Simulation summary

Ge (Fd-3m, no. 227) (under uniaxial tension along [211], all other stress components relaxed) was studied in PBEsol, where its σ_true (tension, ε = 1%) equals 1.19 GPa, its σ_true (tension, ε = 2.5%) equals 2.92 GPa, its σ_true (tension, ε = 5%) equals 5.56 GPa, its σ_true (tension, ε = 7.5%) equals 7.78 GPa, its σ_true (tension, ε = 10%) equals 9.69 GPa and its σ_true (tension, ε = 12.5%) equals 11.3 GPa. NiAl (Pm-3m, no. 221) (uniaxial tension along [111] superimposed on a constant hydrostatic pressure of 4 GPa, other stress components relaxed, stress and strain relative to the hydrostatic state) was studied in RPBE (remark: past the first instability in r2SCAN), where its σ_true (tension, ε = 15%) equals 21.2 GPa, its σ_true (tension, ε = 17.5%) equals 21.9 GPa, its σ_true (tension, ε = 20%) equals 22.4 GPa, its σ_true (tension, ε = 22.5%) equals 22.6 GPa, its σ_true (tension, ε = 25%) equals 22.7 GPa and its σ_true (tension, ε = 27.5%) equals 22.5 GPa. Within r2SCAN, GaAs (F-43m, no. 216) (uniaxial tension along [111] superimposed on a constant hydrostatic tensile stress of 2 GPa, other stress components relaxed, stress and strain relative to the hydrostatic state) is found to have a σ_true (tension, ε = 13.8%) of 10.8 GPa, a σ_true (tension, ε = 15%) of 10.7 GPa and a σ_true (tension, ε = 17.5%) of 9.63 GPa. Within RPBE, Mo (Im-3m, no. 229) (under uniaxial tension along [111], all other stress components relaxed) is found to have a σ_true (tension, ε = 1%) of 2.45 GPa, a σ_true (tension, ε = 2.5%) of 5.85 GPa, a σ_true (tension, ε = 5%) of 10.7 GPa, a σ_true (tension, ε = 7.5%) of 14.9 GPa, a σ_true (tension, ε = 10%) of 18.3 GPa and a σ_true (tension, ε = 12.5%) of 20.8 GPa. Within PBEsol, TaN (P-6m2, no. 187) (WC-type, uniaxial tension along [2-1-10], other stress components relaxed) is found to have a σ_true (tension, ε = 1%) of 5.67 GPa, a σ_true (tension, ε = 2.5%) of 13.7 GPa, a σ_true (tension, ε = 5%) of 25.7 GPa, a σ_true (tension, ε = 7.5%) of 35.9 GPa, a σ_true (tension, ε = 10%) of 44.3 GPa and a σ_true (tension, ε = 12.5%) of 51.0 GPa. Ti (P63/mmc, no. 194) (under uniaxial tension along [0001], all other stress components relaxed) was studied in RPBE (remark: in r2SCAN the structure is unstable, or nearly so, even before it's strained; sensitive to the electronic smearing), where its σ_true (tension, ε = 30%) equals 20.1 GPa, its σ_true (tension, ε = 32.5%) equals 20.9 GPa, its σ_true (tension, ε = 35%) equals 21.5 GPa, its σ_true (tension, ε = 37.5%) equals 21.9 GPa, its σ_true (tension, ε = 40%) equals 22.2 GPa and its σ_true (tension, ε = 42.5%) equals 22.3 GPa. Ga2O3 (C2/m, no. 12) (isostructural with β-Ga2O3, b < c < a setting, β = 104°, uniaxial deformation normal to (100) without Poisson relaxation) was studied in RPBE, where its σ_true (tension, ε = 1.2%) equals 2.17 GPa, its σ_true (tension, ε = 3%) equals 5.03 GPa, its σ_true (tension, ε = 4.5%) equals 6.98 GPa, its σ_true (tension, ε = 6%) equals 8.48 GPa, its σ_true (tension, ε = 7.5%) equals 8.99 GPa and its σ_true (tension, ε = 7.9%) equals 8.98 GPa. Within RPBE, WSi2 (I4/mmm, no. 139) (C11b phase, under uniaxial tensile stress along [110]) (remark: past the first instability in r2SCAN) is found to have a σ_true (tension, ε = 12.5%) of 33.3 GPa, a σ_true (tension, ε = 15%) of 36.0 GPa, a σ_true (tension, ε = 17.5%) of 37.8 GPa, a σ_true (tension, ε = 20%) of 38.9 GPa, a σ_true (tension, ε = 22.5%) of 39.2 GPa and a σ_true (tension, ε = 25%) of 39.0 GPa. Cu (Fm-3m, no. 225) (uniaxial tension along [100] superimposed on a constant hydrostatic tensile stress of 2 GPa, other stress components relaxed, stress and strain relative to the hydrostatic state) was studied in RPBE (remark: past the first instability in r2SCAN), where its σ_true (tension, ε = 12.5%) equals 10.1 GPa, its σ_true (tension, ε = 15%) equals 12.0 GPa, its σ_true (tension, ε = 17.5%) equals 13.8 GPa, its σ_true (tension, ε = 20%) equals 15.4 GPa, its σ_true (tension, ε = 22.5%) equals 16.7 GPa and its σ_true (tension, ε = 25%) equals 17.8 GPa. Si (Fd-3m, no. 227) (under uniaxial tension along [100], all other stress components relaxed) was studied in RPBE, where its σ_true (tension, ε = 15%) equals 18.8 GPa, its σ_true (tension, ε = 17.5%) equals 21.3 GPa, its σ_true (tension, ε = 20%) equals 23.4 GPa, its σ_true (tension, ε = 22.5%) equals 24.8 GPa, its σ_true (tension, ε = 25%) equals 25.8 GPa and its σ_true (tension, ε = 27.5%) equals 25.9 GPa. Within r2SCAN, Al (Fm-3m, no. 225) (under uniaxial tension along [210], all other stress components relaxed) is found to have a σ_true (tension, ε = 1%) of 1.04 GPa, a σ_true (tension, ε = 2.5%) of 2.47 GPa, a σ_true (tension, ε = 5%) of 4.53 GPa, a σ_true (tension, ε = 7.5%) of 5.96 GPa, a σ_true (tension, ε = 10%) of 6.72 GPa and a σ_true (tension, ε = 12.5%) of 6.97 GPa. TiN (Fm-3m) (under a constant hydrostatic pressure of 4 GPa, in tension along [111], other stresses relaxed, stress and strain counted from the hydrostatic state) was studied in r2SCAN, where its σ_true (tension, ε = 15%) equals 62.7 GPa. Ta (Im-3m, no. 229) (under uniaxial tension along [110], all other stress components relaxed) was studied in RPBE (remark: past the first instability in r2SCAN), where its σ_true (tension, ε = 10%) equals 13.0 GPa, its σ_true (tension, ε = 12.5%) equals 16.5 GPa, its σ_true (tension, ε = 15%) equals 20.3 GPa, its σ_true (tension, ε = 17.5%) equals 23.4 GPa, its σ_true (tension, ε = 20%) equals 25.9 GPa and its σ_true (tension, ε = 22.5%) equals 27.7 GPa. RuAl (Pm-3m) (under a constant hydrostatic pressure of 4 GPa, in tension along [111], other stresses relaxed, stress and strain counted from the hydrostatic state) was studied in r2SCAN (remark: run without spin, though a magnetic state lies lower at the highest stress; past the first instability in r2SCAN), where its σ_true (tension, ε = 30%) equals 26.0 GPa. Rh (Fm-3m, no. 225) (uniaxial tension along [111] superimposed on a constant hydrostatic pressure of 8 GPa, other stress components relaxed, stress and strain relative to the hydrostatic state) was studied in RPBE (remark: past the first instability in r2SCAN), where its σ_true (tension, ε = 25%) equals 41.1 GPa and its σ_true (tension, ε = 27.5%) equals 40.2 GPa. C (Fd-3m, no. 227) (under uniaxial tension along [211], all other stress components relaxed) was studied in PBEsol, where its σ_true (tension, ε = 1%) equals 11.3 GPa, its σ_true (tension, ε = 2.5%) equals 27.2 GPa, its σ_true (tension, ε = 5%) equals 50.5 GPa, its σ_true (tension, ε = 7.5%) equals 69.7 GPa, its σ_true (tension, ε = 10%) equals 84.5 GPa and its σ_true (tension, ε = 12.5%) equals 94.2 GPa.